Simulation summary

| crystal | symmetry | theory | remark | polycrystalline transverse sound velocity [km/s] | elastic-constant Debye temperature T_D [K] |
|---|---|---|---|---|---|
| Ag12CuAu | Cmmm | PET-OMat-S (machine-learned potential) | - | 1.452 | 188.5 |
| Tl₃AsSeS₂ | Cm, #8 | DFT-LDA | - | 1.206 | 137.1 |
| Ag₄AlGa | P321, #150 | PET-OMat-S (machine-learned potential) | - | 1.906 | 247.2 |
| HfZr2ZnO | Cmc21 | r2SCAN meta-GGA | - | 3.137 | 406.1 |
| Ta₂NbMo₉ | Immm, #71 | PET-OMAD-S (machine-learned potential) | - | 2.689 | 358.4 |
| Ti₂W₂Ru₆CoNi₅ | I-42m, #121 | PET-OMat-S (machine-learned potential) | - | 3.072 | 433.9 |
| SrMgAlSi3 | P3m1 | PET-MAD-S 1.6 (machine-learned potential) | - | 2.985 | 363.5 |
| Cd₂SiGeO₆ | R3, #146 | MACE-MPA-0 (machine-learned potential) | - | 2.965 | 442.0 |
| Na₂LaYTeS₃ | Pm, #6 | DFT (PBEsol) | - | 2.397 | 268.7 |
| PdCu₂Au₂ | C2/m, #12 | EAM (force field) | - | 1.570 | 216.3 |
| BaCaCo₅Ge₄ | Cm, #8 | PET-OMat-S (machine-learned potential) | - | 2.160 | 272.8 |
| Ni3PtCu12 | Im-3m | PET-OMat-S (machine-learned potential) | - | 2.384 | 349.8 |
| Sr4As3PF4 | Cm | PET-MAD-S 1.6 (machine-learned potential) | - | 2.229 | 271.6 |
| MgZn₃SeSTe₂ | C2, #5 | SevenNet-l3i5 (machine-learned potential) | - | 2.064 | 231.0 |
| Mg₃Ta₂TiOs₆ | Cmmm, #65 | PET-MAD-S 1.6 (machine-learned potential) | - | 2.496 | 332.9 |
| NaLiTiF6 | P312 | DFT-LDA | - | 3.283 | 494.6 |
| Sr₆Al₃GaAs₈ | P1, #1 | PET-OMAD-S+D3(BJ) (machine-learned potential) | - | 2.523 | 284.6 |
| TaNb₂Mo₃Co₁₅Pt₃ | P1, #1 | PET-OMat-S (machine-learned potential) | - | 3.164 | 452.3 |
| MoW4Al | C2/m | EAM (force field) | - | 2.753 | 361.5 |
| Rb₆Te₅Se | P31m, #157 | SevenNet-0+D3(BJ) (machine-learned potential) | doubtful: it relaxed to a cell whose proportions differ from the given one's by over 8% | 1.406 | 133.7 |
| Ba₃Hf₃As₅P | Cm, #8 | PET-OMat-S (machine-learned potential) | - | 2.342 | 259.5 |
| CoCuAgAl₂ | Cmcm, #63 | EAM (force field) | - | 2.452 | 334.3 |
| Mg4Cd6SeS3Te6 | C2 | SevenNet-0 (machine-learned potential) | - | 1.645 | 174.4 |
| Co₄Cu | I4/m, #87 | DFT (PBEsol) | - | 3.309 | 501.5 |